DFT results

SiCl3I* dissociation into SiCl3* and I* on Si-terminated C54 TiSi2(111) with 8.8 Si adatoms per nm², simulation cell of 1.36 nm² in the surface plane; rev-vdW-DF2; length of the breaking Si-I bond in the transition state: 2.71 Å; abs(ν_imag) at the TS, rigid slab: 27 1/cm; net Bader charge of the adsorbate at the transition state: -0.40 e; ZPE difference between transition state and initial state: -0.02 eV
the reaction SiFI* → SiF* + I* on Si-terminated tetragonal WSi2(112); rev-vdW-DF2 (remark: the saddle is mainly another motion than the bond's breaking); length of the breaking Si-I bond in the transition state: 2.61 Å; abs(ν_imag) at the TS, rigid slab: 16 1/cm; net Bader charge of the adsorbate at the transition state: -0.21 e; ZPE difference between transition state and initial state: -0.01 eV
the reaction SiIN(CH3)2* → SiN(CH3)2* + I* on Si-terminated NbSi2(10-12); rev-vdW-DF2; length of the breaking Si-I bond in the transition state: 2.85 Å; abs(ν_imag) at the TS, rigid slab: 50 1/cm; net Bader charge of the adsorbate at the transition state: -0.44 e; ZPE difference between transition state and initial state: -0.03 eV
SiClI3(ads) → SiClI2(ads) + I(ads) on Ni-terminated δ-Ni2Si(100) (axes b < a < c); rev-vdW-DF2 (remark: the saddle has no imaginary mode on a rigid slab; the barrier may be too low, as DFT didn't follow the whole path; the saddle is mainly another motion than the bond's breaking); length of the breaking Si-I bond in the transition state: 2.59 Å; net Bader charge of the adsorbate at the transition state: -0.03 e; ZPE difference between transition state and initial state: -0.01 eV
dissociation of adsorbed SiFI2 into SiFI* and I* on Si-terminated Mo3Si(110); rev-vdW-DF2; length of the breaking Si-I bond in the transition state: 3.44 Å; abs(ν_imag) at the TS, rigid slab: 46 1/cm; net Bader charge of the adsorbate at the transition state: -0.44 e; ZPE difference between transition state and initial state: -0.01 eV
I transfer from adsorbed cyclo[C(CH2CH3)(SiI3)CHCHCHCH] to the Si-terminated IrSi(011) surface (indexed with b < a < c) to form adsorbed cyclo[C(CH2CH3)(SiI2)CHCHCHCH]; rev-vdW-DF2; length of the breaking Si-I bond in the transition state: 3.33 Å; abs(ν_imag) at the TS, rigid slab: 26 1/cm; net Bader charge of the adsorbate at the transition state: -0.86 e; ZPE difference between transition state and initial state: -0.02 eV
SiI2* → SiI* + I* step on ruthenium/silicon-terminated CsCl-type RuSi(110); rev-vdW-DF2; length of the breaking Si-I bond in the transition state: 2.65 Å; abs(ν_imag) at the TS, rigid slab: 17 1/cm; net Bader charge of the adsorbate at the transition state: 0.10 e; ZPE difference between transition state and initial state: 0.01 eV
SiCl3I* dissociation to SiCl3* + I* over the hexagonal MoSi2(10-11) surface with Si termination; rev-vdW-DF2; length of the breaking Si-I bond in the transition state: 2.76 Å; abs(ν_imag) at the TS, rigid slab: 25 1/cm; net Bader charge of the adsorbate at the transition state: -0.29 e; ZPE difference between transition state and initial state: -0.02 eV
Langmuir–Hinshelwood step SiI* + H* → HI* + Si* on Si-terminated NiSi2(111); rev-vdW-DF2; length of the breaking Si-I bond in the transition state: 3.47 Å; TS I···H distance (bond formation): 1.94 Å; abs(ν_imag) at the TS, rigid slab: 62 1/cm; net Bader charge of the adsorbate at the transition state: -0.20 e; ZPE difference between transition state and initial state: -0.10 eV
the reaction SiI* → I* + Si* on Ni/Si-terminated NiSi(111); rev-vdW-DF2; length of the breaking Si-I bond in the transition state: 2.90 Å; abs(ν_imag) at the TS, rigid slab: 47 1/cm; net Bader charge of the adsorbate at the transition state: -0.19 e; ZPE difference between transition state and initial state: -0.01 eV
I transfer from adsorbed cyclo[C(CH3)(SiI3)CHCHCHCH] to the Si-terminated PtSi(011) surface (indexed with b < a < c) to form adsorbed cyclo[C(CH3)(SiI2)CHCHCHCH]; rev-vdW-DF2; length of the breaking Si-I bond in the transition state: 2.88 Å; abs(ν_imag) at the TS, rigid slab: 37 1/cm; net Bader charge of the adsorbate at the transition state: -1.47 e; ZPE difference between transition state and initial state: -0.04 eV
reaction SiI3CH3* → SiI2CH3* + I* on Si-terminated ZrSi2(021) (axes c < a < b); rev-vdW-DF2; length of the breaking Si-I bond in the transition state: 2.67 Å; abs(ν_imag) at the TS, rigid slab: 31 1/cm; net Bader charge of the adsorbate at the transition state: -0.20 e; ZPE difference between transition state and initial state: -0.02 eV
*SiI(CH3)3 → *Si(CH3)3 + *I over Mo(110); rev-vdW-DF2; length of the breaking Si-I bond in the transition state: 2.83 Å; abs(ν_imag) at the TS, rigid slab: 62 1/cm; net Bader charge of the adsorbate at the transition state: -0.14 e; ZPE difference between transition state and initial state: -0.01 eV
bond scission in SiH2I* yielding SiH2* + I* on Si-terminated TiSi(210) (axes chosen so that b < c < a); rev-vdW-DF2 (remark: the saddle has no imaginary mode on a rigid slab); length of the breaking Si-I bond in the transition state: 3.67 Å; net Bader charge of the adsorbate at the transition state: -0.77 e; ZPE difference between transition state and initial state: -0.01 eV
*SiI2CH3 → *SiICH3 + *I over Cu(111); rev-vdW-DF2 (remark: the saddle is mainly another motion than the bond's breaking; further bonds break past the saddle); length of the breaking Si-I bond in the transition state: 2.87 Å; abs(ν_imag) at the TS, rigid slab: 75 1/cm; net Bader charge of the adsorbate at the transition state: -0.23 e; ZPE difference between transition state and initial state: -0.01 eV
the reaction SiI4* → SiI3* + I* on Si-terminated MnP-type RhSi(011) (axes b < a < c); rev-vdW-DF2 (remark: it probably has a faster way to split; a reactant or product has no intact minimum); length of the breaking Si-I bond in the transition state: 3.11 Å; abs(ν_imag) at the TS, rigid slab: 21 1/cm; net Bader charge of the adsorbate at the transition state: -0.56 e
dissociation of adsorbed SiF2I into SiF2* and I* on Si-terminated CoSi2(111); rev-vdW-DF2; length of the breaking Si-I bond in the transition state: 2.72 Å; abs(ν_imag) at the TS, rigid slab: 21 1/cm; net Bader charge of the adsorbate at the transition state: -0.08 e; ZPE difference between transition state and initial state: -0.01 eV
dissociation of adsorbed SiIN(CH3)2 into SiN(CH3)2* and I* on Si-terminated TaSi2(10-12); rev-vdW-DF2; length of the breaking Si-I bond in the transition state: 2.87 Å; abs(ν_imag) at the TS, rigid slab: 48 1/cm; net Bader charge of the adsorbate at the transition state: -0.44 e; ZPE difference between transition state and initial state: -0.03 eV
dissociation of adsorbed SiF3I into adsorbed SiF3 and I on the Co/Si-terminated CoSi(100) surface; rev-vdW-DF2; length of the breaking Si-I bond in the transition state: 2.57 Å; abs(ν_imag) at the TS, rigid slab: 79 1/cm; net Bader charge of the adsorbate at the transition state: -0.10 e; ZPE difference between transition state and initial state: -0.02 eV